Simulation summary

CdZn25OS25 [R3, #146] was studied in r2SCAN, where its volume equals 19.4 Å³/atom.
Within our DFT code (PBEsol), Si: the Si(001) surface with 1 B, 1 C, 1 Si and 1 H added, structure 519ca9 is found to have an energy from the start of -1.65 eV.
Rh2HfSn [I4/mmm] was studied in r2SCAN, where its density equals 12.52 g/cm³, its energy above competing phases equals 3 meV/atom, its cohesive energy equals 5.96 eV/atom and its states at Fermi level equals 0.30 per eV per atom.
ZrNCl [P-3m1, #164] was studied in r²SCAN+D4, where its formation energy equals -2.18 eV/atom.
magnesium-doped CuGaO2 containing 25 mol% CuAlO2, with a dopant concentration of 10^16.7 cm⁻³, after growth in 10^−2 bar of hydrogen at 1100 °C, copper share 1 and anion share 0.6 followed by annealing at 775 °C was studied in VASP (PBEsol with hybrid band edges) (remark: hydrogen from H2 or its compound with the anion, whichever gives it the lower chemical potential), where its log10 of the compensating charge per cm³ equals 18.2.
Within r2SCAN, ZnRhF5 [C2/c, #15] is found to have a density of 5.10 g/cm³, an energy above competing phases of 79 meV/atom and a cohesive energy of 3.68 eV/atom.
La3AsS3 [R3c] was studied in HSE06, where its calculated least direct gap equals 1.45 eV.
Within r2SCAN, Li2TiN2 [P-3m1, #164] is found to have a density of 3.41 g/cm³ and a cohesive energy of 4.71 eV/atom.
SrCd2Br6 [R-3] was studied in HSE06, where its calculated least direct gap equals 4.25 eV.
Within PBE, TiAsS [Immm, #71] is found to have a net magnetic moment of 0.00 μB/atom.
EuCuGa3 [I4mm, #107] was studied in r2SCAN, where its net magnetic moment equals 0.00 μB/atom.
Within r2SCAN, Al2(SeO3)3 [P63/m, #176] is found to have a formation energy of -1.69 eV/atom.